According to PET-OMat-S (machine-learned potential), RbN2 in I4/mmm (biaxial ε∥ = -1.5%, (100) plane) has an average volume per atom of 22.7 Å3/atom.
At the r²SCAN level, Cu2InGaO4 in P-3m1 shows a me* of 0.48 m_e.
According to PW91, CoFe2 in Cmmm (at the lattice parameters of CoAl2) has a near-Fermi-level density of states (DOS, window half-width ≈ 0.2 eV) of 0.427 states/eV per atom, a near-EF spin polarization of -28.79 % and a maximum atom-resolved spin moment of 2.809 μB.
According to PBE+D3, tetragonal rutile SnO2 (biaxial ε∥ = +2%, (001) plane) has an energy difference ΔE with respect to the unstrained lattice of 7.677 meV per atom and a mean in-plane stress (negative in compression) of 4.695 GPa.
At the HSE06@PBE level, Mo2SeTe3 in P3m1 shows a theoretical smallest valence-to-conduction band gap at the same k-point of 1.300 eV.
According to HSE06@PBE, CsKMgSe2 in P-4m2 has a theoretical Eg of 2.39 eV.
At the PET-MAD-S 1.6 (machine-learned potential) level, ordered In0.8Al0.2P in R3m shows a formation energy from the elements of -0.43 eV/atom.
According to GGA-PBE, Co2PtNiAs2 in P-62m has a theoretical Eg of 0.00 eV.